Computed values

compound	method	result
Se for Si in plane 1 (site 1, with 2 Ge and 2 Si as neighbours) at a contact of amorphous Ti0.50(Si,Ge)0.50 on Si0.5Ge0.5, sample 11	r²SCAN (VASP, relaxed)	E_seg relative to the bulk -1.34 eV; ΔSBH for electrons -0.286 eV; extra volume due to the impurity atom 4.70 Å^3
In substituting for Si in plane 1 (site 2, 1 Ti, 1 Ge and 3 Si neighbors) of the amorphous Ti0.50(Si,Ge)0.50/Si0.5Ge0.5 interface (wide sample 9)	HSE06 + SOC	E_seg relative to the bulk -1.20 eV; ΔSBH for electrons 0.0112 eV
B in a void of the film (site 1, with 1 Ti as neighbours) at a contact of amorphous Ti0.50(Si,Ge)0.50 on Si0.5Ge0.5, sample 13	PET-MAD (a learned potential, unrelaxed)	E_seg relative to the bulk 1.25 eV
a-Zr0.50Si0.50/Si interface model 2 with Sb_Si in plane 5 (site 4, 4 Si in the first shell)	r²SCAN (VASP, relaxed, spin orbit: False)	E_seg relative to the bulk -0.439 eV; ΔSBH for electrons -0.644 eV; extra volume due to the impurity atom -0.644 Å^3
a-Ti0.50Si0.50/Si (wide contact sample 5, dopant: C_Si, plane 4, site 1, NN: 4 Si)	r²SCAN (VASP, relaxed)	E_seg relative to the bulk -0.257 eV; ΔSBH for electrons 0.00977 eV; extra volume due to the impurity atom -15.4 Å^3
Ga_Si on the film side of the a-Ti0.50Si0.50/Si contact (sample 15, site 6, coordinated by 7 Ti)	r²SCAN (our DFT code, on VASP's structure)	E_seg relative to the bulk -0.185 eV; ΔSBH for electrons -0.0452 eV
Si-site P impurity in the amorphous overlayer of Ti0.33(Si,Ge)0.67/Si0.5Ge0.5 contact sample #3 (site #7, neighbors Ti ×3, Ge ×2, Si ×1)	PET-MAD (a learned potential, unrelaxed)	E_seg relative to the bulk -1.04 eV
Ga-for-Si substitution in layer 4 of a-Ti0.33(Si,Ge)0.67/Si0.5Ge0.5 interface sample 2 (site 1, NN: 1 Ge + 3 Si)	r²SCAN (VASP, unrelaxed, k points: 4)	E_seg relative to the bulk 0.164 eV; ΔSBH for electrons 0.436 eV
Sn for Si in the film (site 9, with 7 Ti and 2 Si as neighbours) at a contact of amorphous Ti0.62Si0.38 on Si, sample 4	PET-MAD (a learned potential, unrelaxed)	E_seg relative to the bulk 0.056 eV
Se for Si in the film (site 3, with 6 Ti and 1 Si as neighbours) at a contact of amorphous Ti0.50Si0.50 on Si, wide sample 8	r²SCAN (VASP, relaxed)	E_seg relative to the bulk -2.70 eV; ΔSBH for electrons -0.00536 eV; extra volume due to the impurity atom 2.31 Å^3
In for Si in plane 3 (site 1, with 4 Si as neighbours) at a contact of amorphous Ti0.50Si0.50 on Si, sample 11	PET-MAD (a learned potential, unrelaxed)	E_seg relative to the bulk -0.0478 eV
a-Ni0.50Si0.50/Si interface model 4 with Sb_Si in plane 5 (site 3, 4 Si in the first shell)	r²SCAN (VASP, relaxed)	E_seg relative to the bulk -0.529 eV; ΔSBH for electrons -1.29 eV; extra volume due to the impurity atom 8.18 Å^3
wide sample 4 of an amorphous Ti0.50Si0.50 contact on Si with S at interstitial site 1 of the film (neighbours: 1 Ti, 5 Si)	PET-MAD (a learned potential, unrelaxed)	E_seg relative to the bulk -0.00315 eV
S-doped a-Ti0.50(Si,Ge)0.50/Si0.5Ge0.5 contact (sample 17, dopant on Ge site 3 in plane 1, next to 1 Ti, 2 Ge and 2 Si)	PET-MAD (a learned potential, unrelaxed)	E_seg relative to the bulk -1.15 eV
Al for Ge in plane 3 (site 3, with 3 Ge and 1 Si as neighbours) at a contact of amorphous Ti0.33(Si,Ge)0.67 on Si0.5Ge0.5, sample 4	r²SCAN (VASP, relaxed)	E_seg relative to the bulk -0.818 eV; ΔSBH for electrons 0.492 eV; extra volume due to the impurity atom 0.473 Å^3
As substituting for Si on the film side of the interface between Si and amorphous Ti0.50Si0.50 (sample 14, site 10, coordinated by 6 Ti and 3 Si)	PET-MAD (a learned potential, unrelaxed)	E_seg relative to the bulk 0.119 eV
Sn substituting for Si in atomic layer 2 of the interface between amorphous Zr0.50Si0.50 and Si (site 2, coordinated by 1 Zr and 4 Si, sample 2)	r²SCAN (VASP, relaxed, force limit: 0.01)	E_seg relative to the bulk -0.443 eV; ΔSBH for electrons -0.0142 eV; extra volume due to the impurity atom 8.83 Å^3
Sb substituting for Si in atomic layer 1 of the interface between amorphous Pt0.50Si0.50 and Si (site 1, coordinated by 2 Pt and 2 Si, sample 2)	r²SCAN (VASP, relaxed)	E_seg relative to the bulk -0.92 eV; ΔSBH for electrons -0.151 eV; extra volume due to the impurity atom 11.5 Å^3
a-Ti0.33Si0.67/Si interface model 3 with B_Si in plane 3 (site 1, 4 Si in the first shell)	r²SCAN (our DFT code, unrelaxed)	E_seg relative to the bulk -0.303 eV; ΔSBH for electrons 0.712 eV
a-Ti0.50Si0.50/Si (wide contact sample 1, dopant: P_Si, plane 3, site 1, NN: 4 Si)	PET-MAD (a learned potential, unrelaxed)	E_seg relative to the bulk 0.0857 eV
As-doped a-Ti0.62(Si,Ge)0.38/Si0.5Ge0.5 interface (sample 3, dopant on Si site 1 in layer 1, coordination 3 Ti + 2 Ge + 1 Si)	PET-MAD (a learned potential, unrelaxed)	E_seg relative to the bulk -0.852 eV
antimony dopant replacing germanium at site 3 of atomic plane 4 (coordinated by 1 Ge and 3 Si) at the interface between Si0.5Ge0.5 and amorphous Ti0.50(Si,Ge)0.50, sample 2	r²SCAN (VASP, relaxed, spin orbit: False)	E_seg relative to the bulk -0.308 eV; ΔSBH for electrons -0.481 eV; extra volume due to the impurity atom 8.63 Å^3
interstitial Al in the amorphous film of an a-Ti0.50Si0.50/Si contact (site 2, 2 Ti and 8 Si neighbors, sample 8)	r²SCAN (VASP, relaxed)	E_seg relative to the bulk -0.58 eV; ΔSBH for electrons -0.273 eV; extra volume due to the impurity atom 7.10 Å^3
Sb substituting for Ge in plane 3 of the Si0.5Ge0.5/amorphous Ni0.50(Si,Ge)0.50 interface (site 4, coordinated by 4 Si, sample 2)	r²SCAN (VASP, relaxed)	E_seg relative to the bulk -0.691 eV; ΔSBH for electrons -0.600 eV; extra volume due to the impurity atom 7.83 Å^3